DFT-PBEsol predicts that HfMnCoPt (space group Pmmm) (+0.5% biaxial strain in the (001) plane) has a lattice constant a of 3.679 Å, a lattice constant b of 3.887 Å, a lattice constant c of 4.023 Å, a density of 14.07 g/cm³, a mean distance to the nearest neighbour of 2.676 Å and a shortest distance from Mn to its first shell of neighbours of 2.676 Å.